{"formula": "orthorhombic SrIrRu", "sg": "Imma", "xc": "r2SCAN meta-GGA", "Debye characteristic temperature from elastic data [K]": 234.0}
{"formula": "orthorhombic Mg2FeO4", "sg": "Cmmm", "case": "spins up-up-down", "xc": "HSE06 hybrid DFT", "total magnetic moment per atom [μ_B/atom]": 0.10}
{"formula": "orthorhombic ScTaPd6", "sg": "Cmmm", "xc": "r2SCAN meta-GGA", "mass per unit volume [g/cm3]": 11.62, "average distance from each atom to its closest neighbor [Å]": 2.772, "unit-cell parameter a [Å]": 5.589, "unit cell dimension b [Å]": 16.76, "c-axis length [Å]": 7.907}
{"formula": "cubic TaCo", "sg": "Pm-3m", "case": "-2% biaxial strain in the (001) plane", "xc": "HSE06 hybrid DFT", "remark": "not the ground state", "total magnetic moment per atom [μ_B/atom]": 0.95}
{"formula": "orthorhombic LaMn2Ge2N", "sg": "Cmmm", "xc": "DFT (PBEsol)", "total magnetic moment per atom [μ_B/atom]": 0.00}
{"formula": "hexagonal Nb2NiAl3", "sg": "P6_3/mmc", "case": "+1.2% biaxial strain in the (10-10) plane", "xc": "r2SCAN meta-GGA", "volume per atom [A^3/atom]": 15.0}
{"formula": "tetragonal Co3Ni2Si5", "sg": "P4/mmm", "xc": "DFT-LDA", "total magnetic moment per atom [μ_B/atom]": 0.08}
{"formula": "MgRh5P", "sg": "P4/mmm", "xc": "r2SCAN meta-GGA", "volume per atom [A^3/atom]": 14.2}
{"formula": "orthorhombic Ni4HfSi3", "sg": "Cmm2", "xc": "HSE06 hybrid DFT", "remark": "doubtful: it relaxed to a cell whose proportions differ from the given one's by over 8%", "volume per atom [A^3/atom]": 13.1}
{"formula": "monoclinic H4NiO2F2", "sg": "C2/m", "xc": "r²SCAN+rVV10", "total magnetic moment per atom [μ_B/atom]": 0.22}
{"formula": "tetragonal TiFe3Al2", "sg": "P4/mmm", "xc": "PBEsol+SOC", "total magnetic moment per atom [μ_B/atom]": 0.22}
{"formula": "monoclinic Pb3SnTe4", "sg": "C2/m", "case": "+1% biaxial strain in the (001) plane, other dimensions held", "xc": "MS2", "remark": "doubtful: the result may have an error that comes from the set-up or the analysis", "CBM effective mass [m0]": 0.13}